Mg4Sr3ON4 in C2/m, no. 12 by DD-r2SCANH with spin-orbit coupling -> calculated band gap 3.67 eV
Sr2Ca3As3 in P63/mcm by r2SCAN+rVV10 -> ρ_calc 3.77 g cm⁻³, energy relative to the most stable decomposition products 18 meV/atom, E_coh 3.76 eV/atom, DOS at the Fermi level 0.09 per eV per atom
C15 Co2Ta by DFT (r2SCAN) -> ρ_calc 12.88 g cm⁻³, energy relative to the most stable decomposition products 34 meV/atom, DOS at the Fermi level 0.68 per eV per atom; vs measured: Co2Ta (α, MgZn2 type, P63/mmc): density 12.73 g/cm³ (X-ray density, X-ray diffraction)
Sn7Ti8CuF48 in P4/mmm, no. 123 by DFT (r2SCAN) -> calculated band gap 0.45 eV
Cs3NaMg4Te4Cl4 in P-43m by r2SCAN+rVV10 -> magnetic moment 0.00 Bohr magnetons per atom
Al4Hg in Cmcm, no. 63, (010) facet by DFT (r2SCAN) -> specific surface energy 0.29 J/m²
AgZn2AlS4 in I-42m by hybrid DFT (HSE06) -> calculated direct band gap 3.03 eV, bandgap calculated with spin–orbit coupling (SOC) 3.03 eV, ρ_calc 3.96 g cm⁻³, energy relative to the most stable decomposition products 11 meV/atom
inverse spinel Al2NiO4 in Imma, no. 74 by r2SCAN+U -> incompressibility 226 GPa